[r2SCAN shifted to the HSE06 gap] K3IrF8 (I4/mmm, No. 139): E_onset (direct absorption, α = 1/μm) = 4.68 eV, calculated energy difference ΔE (absorption onset minus band gap) = 0.04 eV, E_onset (direct absorption, α = 10/μm) = 5.75 eV, direct-transition absorption coefficient α(589 nm) = 0.00 per μm, ideal PCE at 0.5 μm absorber thickness (direct transitions only) = 0.0 %
[r2SCAN+rVV10 shifted to the HSE06 gap] RbTl2TmI6 (R3) (remark: 4f levels left out): E_onset (direct absorption, α = 1/μm) = 4.10 eV, calculated energy difference ΔE (absorption onset minus band gap) = 0.09 eV, E_onset (direct absorption, α = 10/μm) = 4.22 eV, direct-transition absorption coefficient α(589 nm) = 0.00 per μm, ideal PCE at 0.5 μm absorber thickness (direct transitions only) = 0.0 %
[r2SCAN shifted to the HSE06 gap] ZnBeSe2 (Pmc21, No. 26): E_onset (direct absorption, α = 1/μm) = 3.63 eV, calculated energy difference ΔE (absorption onset minus band gap) = 0.16 eV, E_onset (direct absorption, α = 10/μm) = 4.45 eV, direct-transition absorption coefficient α(589 nm) = 0.00 per μm, ideal PCE at 0.5 μm absorber thickness (direct transitions only) = 0.9 %
[r2SCAN+U shifted to the HSE06 gap] SrMgCr(PO4)2 (P-1, No. 2): E_onset (direct absorption, α = 1/μm) = 4.29 eV, calculated energy difference ΔE (absorption onset minus band gap) = 0.03 eV, E_onset (direct absorption, α = 10/μm) = 6.91 eV, direct-transition absorption coefficient α(589 nm) = 0.00 per μm, ideal PCE at 0.5 μm absorber thickness (direct transitions only) = 0.0 %
[r2SCAN+rVV10 shifted to the HSE06 gap] Cs2YbCl4 (I4/mmm, No. 139): E_onset (direct absorption, α = 1/μm) = 3.29 eV, calculated energy difference ΔE (absorption onset minus band gap) = 0.46 eV, E_onset (direct absorption, α = 10/μm) = 4.03 eV, direct-transition absorption coefficient α(589 nm) = 0.00 per μm, ideal PCE at 0.5 μm absorber thickness (direct transitions only) = 2.9 %
[r2SCAN shifted to the HSE06 gap] scheelite CaWO4: E_onset (direct absorption, α = 1/μm) = 5.89 eV, calculated energy difference ΔE (absorption onset minus band gap) = 0.19 eV, E_onset (direct absorption, α = 10/μm) = 6.17 eV, direct-transition absorption coefficient α(589 nm) = 0.00 per μm, ideal PCE at 0.5 μm absorber thickness (direct transitions only) = 0.0 %
[r2SCAN+U shifted to the HSE06 gap] ZnMn(SeO4)2 (I-4m2, No. 119): E_onset (direct absorption, α = 1/μm) = 4.55 eV, calculated energy difference ΔE (absorption onset minus band gap) = 1.04 eV, E_onset (direct absorption, α = 10/μm) = 5.30 eV, direct-transition absorption coefficient α(589 nm) = 0.00 per μm, ideal PCE at 0.5 μm absorber thickness (direct transitions only) = 0.1 %
[r2SCAN shifted to the HSE06 gap] CsLi3Y2S5 (Cmcm, No. 63): E_onset (direct absorption, α = 1/μm) = 4.01 eV, calculated energy difference ΔE (absorption onset minus band gap) = 0.48 eV, E_onset (direct absorption, α = 10/μm) = 4.44 eV, direct-transition absorption coefficient α(589 nm) = 0.00 per μm, ideal PCE at 0.5 μm absorber thickness (direct transitions only) = 0.1 %
[r2SCAN+rVV10 shifted to the HSE06 gap] C21H17AsO (P21, No. 4): E_onset (direct absorption, α = 1/μm) = 3.27 eV, calculated energy difference ΔE (absorption onset minus band gap) = 0.04 eV, E_onset (direct absorption, α = 10/μm) = 3.27 eV, direct-transition absorption coefficient α(589 nm) = 0.00 per μm, ideal PCE at 0.5 μm absorber thickness (direct transitions only) = 2.0 %
[r2SCAN shifted to the HSE06 gap] TlHSO4 (P21/m, No. 11): E_onset (direct absorption, α = 1/μm) = 5.95 eV, calculated energy difference ΔE (absorption onset minus band gap) = 0.09 eV, E_onset (direct absorption, α = 10/μm) = 6.43 eV, direct-transition absorption coefficient α(589 nm) = 0.00 per μm, ideal PCE at 0.5 μm absorber thickness (direct transitions only) = 0.0 %
[r2SCAN+rVV10 shifted to the HSE06 gap] RbK2NaCl4 (Cmcm, No. 63): E_onset (direct absorption, α = 1/μm) = 6.16 eV, calculated energy difference ΔE (absorption onset minus band gap) = 0.06 eV, E_onset (direct absorption, α = 10/μm) = 7.13 eV, direct-transition absorption coefficient α(589 nm) = 0.00 per μm, ideal PCE at 0.5 μm absorber thickness (direct transitions only) = 0.0 %
[r2SCAN+U shifted to the HSE06 gap] KCe2NbO6 (C2/m): E_onset (direct absorption, α = 1/μm) = 2.87 eV, calculated energy difference ΔE (absorption onset minus band gap) = 0.04 eV, E_onset (direct absorption, α = 10/μm) = 6.20 eV, direct-transition absorption coefficient α(589 nm) = 0.00 per μm, ideal PCE at 0.5 μm absorber thickness (direct transitions only) = 5.8 %